With DFT-r2SCAN, we obtain for a pair made of carbon replacing aluminum and silicon replacing aluminum in α-alumina in R-3c, No. 167 (in its lowest form at each charge) (remark: not checked against measurements) a lowest principal elastic dipole moment at charge +2 and EF = Ev (positive sign: defect expands the lattice) of -12.3 eV, an elastic dipole tensor, middle principal component, q = +2, EF at VBM, positive if the defect expands the lattice of -12.3 eV and a maximum eigenvalue of the elastic dipole tensor Pij for q = +2 and EF = E_VBM (positive = expansive) of 17.3 eV.
With RPBE at r²SCAN's lattice, we obtain for a pair made of beryllium replacing gallium and sulfur replacing nitrogen in wurtzite gallium nitride (charge 0, Cs symmetry, local vibrational mode: the 2nd highest of 5, in a phonon gap) (remark: its lab check passed, but had no case like this) a harmonic vibrational wavenumber of 450 1/cm.